Simulation summary

## CaMgO2 in Pmmn
DFT (r2SCAN) results
static dielectric constant: 27.0

## brownmillerite Sr2In2O5 in Ima2, +1% uniaxial strain along [001]
DFT (PBEsol) results
remark: doubtful
static dielectric constant: 13.9

## wurtzite MgTe, under +1.5% shear between [11-20] and [1-100]
DFT (PBEsol) results
static dielectric constant: 8.0
lab value: unstrained MgTe (β, wurtzite, P63mc): static permittivity = 6.1

## ScCd2BiO6 in R3, in the unit cell of ScZn2BiO6
DFT (PBEsol) results
static dielectric constant: 16.1

## ordered Mg0.5Zn0.5S0.5Se0.5 in R3m, +3% (10-10) biaxial strain, out-of-plane dimension fixed
DFT (PBEsol) results
remark: doubtful
static dielectric constant: 9.3

## ordered Mg0.25Zn0.75Te in Amm2
DFT (PBEsol) results
remark: doubtful
static dielectric constant: 10.7

## CaB2O4 in Cccm
DFT (PBEsol) results
static dielectric constant: 8.1

## ordered Li0.5K0.5AlS2 in I-4
DFT (PBEsol) results
static dielectric constant: 8.8

## KLu2NbO6 in R3
DFT (PBEsol) results
static dielectric constant: 15.0

## MgSi2O5 in Cmcm
DFT (PBEsol) results
static dielectric constant: 9.9

## ordered GaP0.5As0.5 in Pmc21
DFT (r2SCAN) results
static dielectric constant: 11.9

## spinel CdAl2O4
DFT (PBEsol) results
static dielectric constant: 9.4

## Li3Sr3P2Sb in P-62m
DFT (PBEsol) results
remark: doubtful
static dielectric constant: 17.0

## KLuSe2 in P-3m1, biaxial ε∥ = +1%, (10-10) plane
DFT (r2SCAN) results
static dielectric constant: 11.6

## Cs2WO2F4 in C2/m
DFT (PBEsol) results
static dielectric constant: 12.6

## Ca4BiSe2I in I4/mmm
DFT (r2SCAN) results
static dielectric constant: 16.5

## ordered KNa0.5Li0.5S0.5Se0.5 in Pmm2, biaxial ε∥ = -0.5%, (100) plane
DFT (r2SCAN) results
static dielectric constant: 9.2

## LuYO3 in P21/m
r²SCAN+D3(BJ) results
static dielectric constant: 11.7

## ordered K0.5Na0.5MgP in P4mm
DFT (PBEsol) results
static dielectric constant: 14.8

## Na3TeF in Pm-3m, +2.4% uniaxial deformation along [111]
DFT (PBEsol) results
static dielectric constant: 11.1

## InVO4 in I41/a, on the lattice of ScVO4
r²SCAN+D3(BJ) results
static dielectric constant: 18.7

## BaCaBiAsO6 in R3, on the lattice of BaCaBiSbO6
DFT (r2SCAN) results
static dielectric constant: 61.0

## K3RbCdAs2 in R3m
DFT (r2SCAN) results
remark: doubtful
static dielectric constant: 8.1

## La2ZnTiO6 in R-3
DFT (PBEsol) results
static dielectric constant: 117.0
lab value: La(Zn0.5Ti0.5)O3 (alloy, P21/c): static permittivity = 34 (ceramic, at microwave frequency)

## Cs2TiF6 in P-3m1
DFT (r2SCAN) results
static dielectric constant: 7.1

## Ag3TiF7 in R3m, +1% uniaxial deformation along [11-20]
DFT (r2SCAN) results
static dielectric constant: 9.3

## CaGa2S2Te2 in C2
DFT (r2SCAN) results
static dielectric constant: 10.9

## KRb3Pt2H4 in P-4m2, -1.6% uniaxial strain along [100]
DFT (PBEsol) results
static dielectric constant: 7.1

## LaSbO4 in C2/c
DFT (PBEsol) results
static dielectric constant: 27.7

## Fr2CdTe2 in Ibam, in the unit cell of Fr2ZnTe2
DFT (r2SCAN) results
static dielectric constant: 7.8

## LuBiO4 in C2/c
DFT (PBEsol) results
remark: doubtful
static dielectric constant: 24.4

## ZnSiPAs in Cc
DFT (r2SCAN) results
static dielectric constant: 11.9